Calculated properties

ωB97X-D3(BJ) predicts that the homogeneous gas-phase silylation step Ti(CH₃)Cl₃ + Si₂Cl₆ → Ti(SiCl₃)(CH₃)Cl₂ + SiCl₄ has a Ti-Si distance (new bond in the first product) of 2.51 Å, a Ti-Si Mayer bond order (new bond in the first product) of 0.90, a Hirshfeld charge on the Ti in the first product of 0.40 e, a Si-Cl distance (new bond in the second product) of 2.02 Å, a Si-Cl Mayer bond order (new bond in the second product) of 1.25 and a Hirshfeld charge on the Si in the second product of 0.34 e.